formula  space group  theory  result  lab value
Cs3NdTm2Se6  C2/m  r2SCAN+rVV10  Tm–Se nearest-neighbor distance 2.85 Å; Nd–Se nearest-neighbor distance 2.96 Å; Cs–Se nearest-neighbor distance 3.51 Å  -
Zr2ZnGa  P2_1/m, no. 11  r2SCAN meta-GGA  DOS at the Fermi level 0.79 per eV per atom  -
Mg3PtZn  Pmmn, no. 59  r2SCAN meta-GGA  E_form -0.46 eV atom⁻¹  -
La2Ni4GaSi  P-3m1, no. 164  r2SCAN meta-GGA  average net Bader charge per La atom 1.44 e; average net Bader charge per Ni atom -0.61 e; average net Bader charge per Ga atom -0.14 e; average net Bader charge per Si atom -0.30 e  -
C4H8N10O6  P-1, no. 2  r2SCAN+rVV10  mean Bader atomic volume of carbon 7.5 Å^3; mean Bader atomic volume of hydrogen 2.7 Å^3; mean Bader atomic volume of oxygen 14.8 Å^3; mean Bader atomic volume of nitrogen 11.9 Å^3  -
ScMgCu4Sn2  P4/mmm, no. 123  r2SCAN meta-GGA  tin 5p occupation number per atom 3.7; Sn 5p-band center vs. EF (occupied states) -3.92 eV  -
C13H15FO2  P-1, no. 2  HSE06 hybrid DFT  calculated minimum direct band gap 5.59 eV; calculated E_gap with SO coupling 5.53 eV  -
Rb2AuH  Cmcm, no. 63  r2SCAN+rVV10  electron effective mass along [100] 0.29 m_0; electron effective mass along the c axis 0.53 m_0; electron m* (∥ b) 14 m_0  -
ZnSc5S8  F-43m, no. 216  r2SCAN meta-GGA  zinc electric field gradient (Vzz) 0.00 ×10²¹ V/m²  -
C12H10CuIN6  P-1, no. 2  r2SCAN+rVV10  me* at 19° from the ab-plane normal 1.8 m_0; electron effective mass in a direction tilted 16 degrees from the a axis 5.7 m_0; effective electron mass along a direction 21° from [010] 11 m_0  -
BaMnCoAs2  I-4m2  HSE06 hybrid DFT  calculated energy band gap 0.26 eV  -
PbMo6Se8  R-3, no. 148  HSE06 hybrid DFT  calculated energy band gap 0.00 eV  band gap = 0 eV (Chevrel phase, a metal, no gap)
BaSr3Pd  Pm-3m, no. 221  r2SCAN meta-GGA  average net Bader charge per Pd atom -2.56 e  -
Mg8Pd2Au  C2/m, no. 12  r2SCAN meta-GGA  elastic stiffness C11 61.1 GPa; elastic stiffness C12 34.8 GPa; elastic stiffness C13 46.5 GPa; elastic stiffness C22 106 GPa; elastic stiffness C23 55.2 GPa; elastic stiffness C33 102 GPa  -
ScRuB4  Pbam, no. 55  r2SCAN meta-GGA  σ_abs/V for a small spherical nanoparticle in water at λ = 400–700 nm 11 μm²/μm³; σ_abs/V for a small spherical nanoparticle in water at λ = 700–1350 nm 5.6 μm²/μm³  -
LaGdZn6Si3  P-6, no. 174  r2SCAN meta-GGA  DOS at the Fermi level 0.12 per eV per atom  -
Tl2InNpI6  R3, no. 146  r2SCAN+U  magnetic moment per atom 0.40 μB per atom  -
La2Pt4GeSb3  P-4m2, no. 115  r2SCAN meta-GGA  reflectance at 450 nm 46 %; reflectance at 550 nm 49 %; reflectance at 633 nm 46 %; reflectance at 650 nm 46 %  -
CuC10N2H6I4Br2  P-1, no. 2  r2SCAN+rVV10  effective electron mass at 13° to the a* axis 5.9 m_0; effective electron mass along a direction 20° from [010] 16 m_0; electron m* at 18° relative to [01−1] 26 m_0  -
Ca3Pt2Ga4  C2/m, no. 12  r2SCAN meta-GGA  bulk resistivity times mean free path along the axis where the product is largest 26.5 ×10⁻¹⁶ Ω m²  -
CrNi9In2  P4/mmm, no. 123  r2SCAN meta-GGA  CIE L* 86; colour parameter a* 1; CIE b* 6; C* value in CIELAB color space 6  -
Ni5Sn  Cmmm  r2SCAN meta-GGA  elastic stiffness C44 110 GPa; elastic stiffness C55 102 GPa; elastic stiffness C66 107 GPa  -
Ca2Ni2Ag  Immm, no. 71  r2SCAN meta-GGA  E_form -0.12 eV atom⁻¹  -
AuF4  Fdd2, no. 43  r2SCAN meta-GGA  separation of the two highest valence bands in the VBM spin channel 0.09 eV  -